formula	space group	system	functional	remark	result
Si$_{0.5}$Ge$_{0.5}$(100)(2×1) with two H per dimer (one on each atom)	-	etch step (*GeH)(*Si)2SiH + F2(g) → (*GeH)(*Si)SiHF + *SiF (F2 breaking the Si-Si back bond), at the Si that starts bonded to H at 1.49, Si at 2.35, Si at 2.36 and Ge at 2.46 Å, whose 2.36 Å bond breaks, 1.22 nm² cell	rev-vdW-DF2//r2SCAN+rVV10	not checked against measurements; one random arrangement of the alloy	reaction energy ΔE$_{r}$ (product relative to isolated reactants) -6.70 eV
the reaction Ni(EtCp)2(g) + 2 CH3OH(g) → Ni(s) + 2 HCHO(g) + 7 C2H2(g) + 4 H2(g)	-	-	ωB97M(2) with measured sublimation enthalpies	the same calculation in ωB97M-V missed its lab check	reaction enthalpy ΔH at T = 298 K 17.64 eV
amorphous HfAl2O5	-	reaction Al-O + H2 → Al-H + H-O of one molecule with one Al-O bond, at one 1.79 Å bond picked as typical, with the attacked Al bonded to 4 O, and the leaving O to 2 Al and 2 Hf at angles of 107°, 109° and 110° to the bond	transition-state theory on r2SCAN+rVV10	not checked against measurements; a learned potential made the glass; other bonds change too; the attacked bond doesn't fully break; no tunnelling or back reaction	log10 of the frequency factor in s⁻¹ at 25 °C, zero-point term included 13.9; log10 of the frequency factor in s⁻¹ at 400 °C, zero-point term included 13.5; log10 of the frequency factor in s⁻¹ at 900 °C, zero-point term included 13.3
In-Ga-Zn oxide (amorphous, 1:4:1 metal atomic ratio)	-	O atom (bonded to 1 In and 2 Ga; 3.83 Å from the defect) at an O vacancy (charge +2; the missing O was bonded to 1 In and 2 Ga; nearest metals Ga at 2.6 Å, In at 2.6 Å, Ga at 2.8 Å, Ga at 3.0 Å and Ga at 3.2 Å)	HSE06 on r2SCAN geometries	such values missed their lab check; a learned potential made the glass	C_Q(¹⁷O) 6.12 MHz
a free-standing (011) film of 8 cation layers cut from polar orthorhombic (Pca21) HfO2	-	polar axis c, with 2 × (OH⁻ added on the positive face and H⁺ added on the negative face) per 37 Å² cell	HSE06 on r2SCAN+rVV10 geometries	not checked against measurements; the bare film is only metastable; it may have no barrier to the lower form; sensitive to the arrangement of H; only metastable	IP − IP_bare (each from the bulk valence band edge and averaged over both faces) -0.63 eV
non-crystalline In-Ga oxide of metal composition In:Ga = 2:1	-	O atom (bonded to 2 In and 1 Ga; 2.42 Å from the defect) at interstitial H (charge -1; as a hydroxyl; nearest metals In at 2.6 Å, In at 2.6 Å, In at 2.8 Å, In at 2.9 Å and In at 3.3 Å)	DFT (r2SCAN)	such values missed their lab check; a learned potential made the glass; metals trap two of the electrons, and in HSE06 such forms are almost never as stable as charge +1	C_Q(¹⁷O) 4.40 MHz; η (EFG) 0.44
rutile (TiO$_{2}$)	-	molybdenum atom occupying a titanium lattice site, net spin 2 μB at charge 0 and 3 μB at charge -1, in a metastable form at charge 0	DD-r2SCAN	depends on the cell's size	(0/−) thermodynamic transition level above the valence band edge 2.74 eV; (0/−) thermodynamic transition level below the conduction band edge 0.73 eV
aqueous conversion of [Mn(C3H2O4)2(H2O)2]²⁻ (octahedral, sextet, ligand bound by 4 carboxyl O) to [Mn(C3H2O4)2]²⁻ (tetrahedral, sextet, ligand bound by 4 carboxyl O)	-	balanced by liquid water; ligand, in any protonation state: malonate	ωB97M-V/SMD//B3LYP-D4 with no outer waters	not checked against measurements	Gibbs energy change under standard-state conditions at 25 °C 19.8 kJ mol⁻¹
amorphous In-Ga oxide (In:Ga = 1:2)	-	O atom (bonded to 2 In and 1 Ga; 2.55 Å from the defect) at an O vacancy holding two H (charge 0; as two H on metals; the missing O was bonded to 1 In and 2 Ga; nearest metals Ga at 2.0 Å, Ga at 2.2 Å, In at 2.3 Å, Ga at 2.8 Å and Ga at 3.5 Å)	HSE06 on r2SCAN geometries	such values missed their lab check; a learned potential made the glass	C_Q(¹⁷O) 4.98 MHz
cuprite Cu$_{2}$O	-	complex of a sodium atom occupying a copper lattice site and interstitial hydrogen, charge +1, C1 symmetry, local vibrational mode: the 2nd highest of 6, a bend or wag of H across its bond to O	HSE06 at r2SCAN's lattice	the structure may be metastable in r2SCAN	ω$_{harm}$ 929 cm⁻¹
alpha-Al2O3	R-3c	Ca on Al's site next to Hf on Al's site, charge +2, spin 1, about C1 symmetry	r2SCAN on HSE06 geometries	-	net unpaired spin on all aluminum atoms combined -0.03 electrons; net unpaired spin on all calcium atoms combined 0.03 electrons; net unpaired spin on all hafnium atoms combined 0.00 electrons; net unpaired spin on all oxygen atoms combined 2.00 electrons
F migration toward the Al-terminated (100) face of RuAl from below	-	the most weakly bound atom of an adsorbed layer of 5.6 F atoms/nm² (4 per cell), with the others left on the surface, from its most stable site 2.15 to 4.3 Å deep to that up to 2.15 Å deep	BEEF-vdW on rescaled rev-vdW-DF2 geometries	not checked against measurements; the shallow and deep sites lie at nearly one depth; the saddle leads to a state with another adatom moved; not the effective barrier, as the route passes a lower minimum that would trap the atom	energy of the saddle point relative to the starting site, without zero-point energy 0.12 eV
atomic I adsorbed on Ni/Si-terminated NiSi(111) precovered with 1.3 iPr-amd per nm²	-	1.54 nm² cell, iPr-amd: N,N'-diisopropylacetamidinate	optB88-vdW//rev-vdW-DF2	the same calculation in rev-vdW-DF2 missed its lab check on clean surfaces; the layer rearranges into a higher form than its reference, and a lower one may exist; the clean surface's cell may differ in width	weakening of adsorption relative to the clean surface (positive if weaker) 0.17 eV
aqueous-phase oxidation of AlCl2(H2O)-AsH2 (a model cluster for AlAs) with H2O2 at the Al-As bond	-	multistep oxidation in 1 M etchant with 3 extra explicit solvent waters	ωB97M-V/SMD//B3LYP-D4	this method missed its lab check; includes the metal's uptake of water; the metal may hold too few waters	Gibbs free energy of association of the separated reactants into the reactant complex at 25 °C 3.1 kJ mol⁻¹; TS1 Gibbs energy minus the sum of the isolated reactant Gibbs energies (H transfer, T = 25 °C) 43.2 kJ mol⁻¹; G(INT1) − G(separated reactants), intact bond, metal with no new group other than water, 25 °C -53.3 kJ mol⁻¹; Gibbs free energy of TS2 (Al–O bond formation) relative to the separated reactants at 25 °C -13.8 kJ mol⁻¹; Gibbs free energy of the second intermediate (bond intact, new non-water ligand on the metal) relative to the separated reactants at 25 °C -40.7 kJ mol⁻¹; ΔG(TS3, 2 H transfers) vs. separated reactants at 25 °C -12.8 kJ mol⁻¹
hydroxylated hexagonal La2O3(0001), with 10.0 OH per nm²	-	F atom (in F5W; bonded to W, and to La of the surface) of the adsorbed product of the step O-H* + WF6 → O-WF5* + HF, coverage 0.83 per nm²	HSE06 ΔSCF on r2SCAN+rVV10 geometries	not checked against measurements; one of several forms of this termination; the surface is metastable, as it has a lower form; the product may have lower forms; a little less sure, as it converged slowly	F 1s binding energy shift relative to F bonded to W in gas-phase WF$_{6}$ -5.85 eV
hydroxylated α-cristobalite SiO$_{2}$(101) (single silanols, 4.9 OH/nm²)	-	band of the Si-O stretch of OH bonded to Si (mixed with the bend of OH bonded to Si; motion of the slab's own bonds; the 2nd highest in wavenumber of 3 such; 3 modes per cell) at the reacting site after the step O-H* + SiPh(OMe)3 → O-SiPh(OMe)2* + MeOH, 1.6 nm² cell	rev-vdW-DF2	such values missed their lab check in r2SCAN+rVV10; the product may have lower forms	intensity-weighted average harmonic wavenumber 936 cm⁻¹
amorphous phase of CaMgSi$_{2}$O$_{6}$	-	reaction Si-O + HF → Si-F + H-O of one molecule with one Si-O bond, at one 1.62 Å bond picked for a low transition state, with the attacked Si bonded to 4 O, and the leaving O to 1 Si and 2 Mg at angles of 110° and 120° to the bond	rev-vdW-DF2 on r2SCAN+rVV10 geometries	barely checked against measurements; a learned potential made the glass; other bonds change too; probably about 0.2 eV too low, to judge by coupled cluster on molecules; the search is unsure in glasses with a metal; the highest of 2 saddles; includes the molecule's move from another atom, where it may react more easily; the attacked bond doesn't fully break	E$_{act}$ with respect to the molecule's most favorable state next to the bond 0.10 eV
non-crystalline Ga-Zn oxide of metal composition Ga:Zn = 2:1	-	O atom (bonded to 2 Ga and 1 Zn; 3.35 Å from the defect) at interstitial H (charge -1; as a hydroxyl; nearest metals Ga at 2.5 Å, Zn at 2.5 Å, Ga at 2.5 Å, Ga at 2.7 Å and Ga at 2.8 Å)	LAK on r2SCAN geometries	such values missed their lab check; a learned potential made the glass; metals trap two of the electrons	C_Q(¹⁷O) 4.97 MHz
rhombohedral LaAlO3	R-3c	interstitial Ru, with the pure elements as reservoirs	hybrid DFT (HSE06)	a lower state may be missing; a hybrid suits this metal reservoir poorly; not checked against measurements	formation energy E$_{f}$ of the defect with charge 0 for a Fermi level at the top of the valence band 6.81 eV
gas-phase ligand-exchange reaction InCl$_{3}$ + SiH(CH$_{3}$)$_{3}$ → InHCl$_{2}$ + SiCl(CH$_{3}$)$_{3}$	-	-	transition-state theory with Eckart tunneling on r2SCAN-D4//ωB97X-D3(BJ)	not checked against measurements	log10(k$_{∞}$/cm³ molecule⁻¹ s⁻¹) at 100 °C -20.6; log10(k$_{∞}$/cm³ molecule⁻¹ s⁻¹) at 200 °C -19.3; log10(k$_{∞}$/cm³ molecule⁻¹ s⁻¹) at 300 °C -18.5; log10(k$_{∞}$/cm³ molecule⁻¹ s⁻¹) at 400 °C -17.9
NH$_{3}$-assisted hydrolysis of the Si–O bond in the silicon oxynitride cluster model Si(NH$_{2}$)$_{3}$-OSiH$_{3}$ in aqueous solution	-	3 further explicit waters, etchant at 1 mol/L, associative path	r2SCAN-D4/SMD//B3LYP-D4	this method missed its lab check; in ωB97M-V/SMD it lies below a neighboring minimum, so is no barrier from that side	relative Gibbs energy of TS2 (hydrogen transfer, 25 °C, separated reactants as zero) 28.0 kJ mol⁻¹
hydroxylated wurtzite ZnO(0001) surface with 5.6 OH per nm² in bridge sites	-	O atom (in HO2; bonded to O, and to Zn of the surface; accepting an H bond from O) of reacted H2O2 (split into HO2 (on Zn) and H (on O)), coverage 0.92 per nm²	r2SCAN ΔSCF on r2SCAN+rVV10 geometries	not checked against measurements; the slab has an unscreened polarization field; other products may be lower; less sure, as electrons probably drifted into a level that the hole pulls down	shift in oxygen 1s binding energy from that of oxygen bonded to hydrogen and oxygen in H$_{2}$O$_{2}$ vapor -6.19 eV; core-hole screening contribution to the O 1s binding-energy shift relative to O bonded to H and O in gaseous H$_{2}$O$_{2}$ -3.15 eV
a bilayer of GaSe-type Ga2SSe (S-Ga-Ga-Se from the bottom) on GaSe-type Ga2SSe (Se-Ga-Ga-S from the bottom) in AbbA AbbA stacking	-	sites lettered from the bottom, anions in capitals	optB86b-vdW	not checked against measurements; sensitive to the choice of valence shells	stacking energy relative to AbbA BccB 72.75 meV per unit cell; van der Waals gap (distance between facing atomic planes) 3.746 Å
amorphous In-Zn oxide (In:Zn = 2:1)	-	O atom (bonded to 3 In and 1 Zn; 2.61 Å from the defect) at interstitial H (charge -1; as H on metal; nearest metals Zn at 1.7 Å, In at 2.1 Å, In at 2.2 Å, In at 3.0 Å and In at 3.0 Å)	DFT (r2SCAN)	not checked against measurements; a learned potential made the glass; usually not the lowest form at this charge; without the cell's charged background, about 0.2 eV higher per unit of positive charge; with the core hole its sign may differ	initial-state oxygen 1s core-electron binding energy minus its mean value in the film without defects -0.03 eV; O 1s binding energy shift in the initial-state approximation, relative to the same atom without the defect 0.01 eV